Simulation summary

amorphous Ga-Zn oxide (Ga:Zn = 5:1), Ga atom (neighbours O at 1.82, 1.84 and 1.95 Å; H at 1.55 Å; nearest metal Ga at 3.12 Å; 1.55 Å from the defect) at an O vacancy holding one H (charge +1; as H on metal; the missing O was bonded to 3 Ga; nearest metals Ga at 1.8 Å, Ga at 2.1 Å, Ga at 2.9 Å, Ga at 3.1 Å and Ga at 3.7 Å) by HSE06 on r²SCAN geometries (remark: such values missed their lab check; a learned potential made the glass; includes a lasting rearrangement of the glass) -> C_Q (e²qQ/h) of ⁷¹Ga -32.6 MHz, quadrupole asymmetry parameter η 0.79
isolated Hf adatom at a close-packed step edge of Ag(100) by r²SCAN+rVV10 (remark: the adatom is metastable, as it's lower once it enters or rearranges the surface) -> first-neighbor distance to Ag at the foot of the step 2.70 Å, Bader charge at the foot of the step 1.27 e, Hirshfeld local magnetic moment magnitude at the bottom of the step 0.00 Bohr magnetons
Co substituting for Al at the Σ7 (321)[-111] symmetric tilt grain boundary in CsCl-type RuAl, 3.0 solute atoms per nm² by PBEsol + Landauer transport (remark: the same calculation in r2SCAN missed its lab check on pure metals' clean boundaries; what a magnetic solute adds depends strongly on the functional; may not be converged) -> specific resistance of the spin-up channel 2.08 fΩ m², spin-down specific resistance 2.18 fΩ m²
CH3 adsorbed on (211)-oriented rhodium after prior adsorption of 1.7 C₅H₅ groups per nm², 1.78 nm² cell by rev-vdW-DF2 (remark: this method missed its lab check on clean surfaces; the search may have missed a lower arrangement of the layer) -> binding energy to the surface (negative if bound) -2.38 eV
Cl-doped 2H-MoS2 (P63/mmc) with 1% of S sites substituted (3.7×10²⁰ cm⁻³), bulk layered crystal, periodic array of neutral dopants, at the undoped r2SCAN+rVV10 lattice, site symmetry m, no spin-orbit coupling by TASK on r²SCAN+rVV10 geometries (remark: not checked against measurements; another form is close in energy, and other methods may prefer it) -> change in VBM energy due to doping, with the host atom cores as reference -0.008 eV, spectral weight PKm(k) of the valence band edge state 99 %, Cl share of the VB edge 0.1 %, VB edge exchange splitting (minority spin minus majority spin) 0.012 eV
Si dangling bond with two Si and one O back bonds near the Si(001)/HfSiO4 interface, 0.6 Å into the Si from interface 2, the lower (001) face of Si against HfSiO4, total charge 0, reaction: Si• + H2S → Si-SH + H by DFT-HSE06 (remark: one path at one site in one model; the bonds that change differ from those named; the released atom ends up bonded, not free; not checked against measurements) -> reverse energy barrier 0.87 eV
the reaction CH3CH2CH2CH3* → CH3CH2CH2CH2* + H* on Al-terminated Ni2Al3(10-11) by r²SCAN+rVV10//rev-vdW-DF2 (remark: the same calculation in rev-vdW-DF2 missed its lab check) -> activation barrier relative to the adsorbed reactant 1.21 eV, saddle-point energy with respect to the gaseous reactant 0.82 eV
oxygen interstitial near the interface between monoclinic HfO2(001) and amorphous SiO2, 6.3 Å into the monoclinic HfO2 from interface 1, bonded to 3 Hf + 1 O at charge +2, bonded to 3 Hf at charge -2 by DFT-HSE06 (remark: one site in one model) -> total spin magnetic moment (q = +1) 1 Bohr magnetons, minimum bond length at the O atom (O–O bond), charge state +1 1.452 Å, Q(O) from IAO analysis, charge state +1 -0.39 e, max. Hirshfeld spin per atom (O, q = +1) 0.67 Bohr magnetons
phosphorus vacancy near the interface of HfO2 with the In-terminated (001) surface of InP, 2.0 Å into the InP from interface 2, the lower cation-terminated (001) face of InP against HfO2, at a site bonded to 4 In by TASK (remark: one site in one model; the same calculation in HSE06 missed its lab check) -> Fermi level position above the InP VBM where the stable charge state changes between +3 and +1 0.17 eV
monoclinic hafnium dioxide, Lu–Nb defect pair (Lu_Hf–Nb_Hf), charge -1, spin 1/2, about C1 symmetry, nucleus: O with 1 Nb at 2.02 Å and 2 Hf at 2.07 to 2.12 Å, 2.02 Å from the atom with the most spin by DFT-HSE06 -> isotropic ¹⁷O hyperfine constant A_iso 3.69 MHz, uniaxial hyperfine constant b of the oxygen-17 nucleus (A∥ = a + 2b) -3.72 MHz, N↑ − N↓ in the atom's Voronoi cell 0.030 electrons, atomic p spin population ρp (PAW sphere) 0.003 electrons
nitrogen substituting for oxygen near the interface of amorphous Al2O3 on amorphous InGaZnO4, 6.6 Å into the amorphous InGaZnO4 from interface 2, at a site bonded to 2 Ga + 1 In + 1 Zn by HISS (remark: one site in one model; a metastable level in HSE06; includes a wider rearrangement of the stack; not converged with the cell's size; an unsure charge correction; its depth differs with its charge; the same calculation in HSE06 missed its lab check) -> thermodynamic charge-state transition energy (+2/+1) measured from the valence band top of amorphous InGaZnO4 2.22 eV
amorphous gallium-zinc oxide (1:1 Ga:Zn), Zn atom (neighbours O at 1.96, 2.01, 2.02 and 2.03 Å; nearest metal Zn at 2.80 Å; 1.61 Å from the defect) at an O vacancy (charge +2; the missing O was bonded to 2 Ga and 1 Zn; nearest metals Zn at 1.6 Å, Ga at 2.2 Å, Ga at 2.6 Å, Zn at 3.2 Å and Ga at 3.3 Å) by HSE06 ΔSCF on r²SCAN geometries (remark: not checked against measurements; a learned potential made the glass; includes a lasting rearrangement of the glass; without the cell's charged background, about 0.2 eV higher per unit of positive charge) -> ΔEB(Zn 2p) with respect to the pristine-film Zn average 0.73 eV
gaseous HfF4(OH2), name: aquatetrafluorohafnium by binary-encounter-Bethe (BEB) theory on G0W0 levels//ωB97X-D3(BJ) (remark: not checked against measurements) -> total EI cross section (15 eV) 0.0720 Å², total EI cross section (20 eV) 1.83 Å², total EI cross section (30 eV) 5.05 Å², total EI cross section (50 eV) 8.52 Å², total EI cross section (70 eV) 10.0 Å², total EI cross section (100 eV) 10.7 Å²
cleavage of the Sc–O bond by aqueous OH⁻ in the ScCl2(H2O)-OSc(OH)2(H2O) cluster model of Sc2O3, 3 further explicit waters, etchant at 1 mol/L, hydrolysis by ωB97M-V/SMD//B3LYP-D4 (remark: this method missed its lab check; the change with temperature is unreliable; the metal has fewer neighbors than in many solids, so may react far more easily than its film; the metal may hold too few waters; ωB97M-V's barriers on metals are below measured ones; forms with a further bridge, which can be much lower, were left out) -> activation free energy at 80 °C (largest rise from the reactants or any earlier minimum) 55.8 kJ mol⁻¹, log10 of the reaction rate per bond in 1/s from the Eyring equation at 80 °C with 1 M etchant 4.6
CF2 adsorbed on Ge(100)-(2×1), with one SH and one H on each dimer, and every SH on the same side of the row, coverage 0.78 per nm², intact by ωB97M-V//r²SCAN+rVV10 (remark: not checked against measurements; at best metastable, as a reacted form is lower in r2SCAN+rVV10) -> ΔE_ads (negative means binding) -0.12 eV
the gas-phase reaction ReCp(C2Me2)(CO)2 → ReCp(C2Me2)(CO) + CO, C2Me2: 2-butyne by a collision-limit estimate on r²SCAN-D4//PBE0-D3(BJ) (remark: not checked against measurements) -> log10 k∞ (s⁻¹), upper bound, 200 °C -0.7, log10 k∞ (s⁻¹), upper bound, 300 °C 2.6